According to r2SCAN+rVV10, tetragonal LiSr2Cu2O2Se2 (I4/mmm) has a net magnetization of 0.00 Bohr magnetons per atom.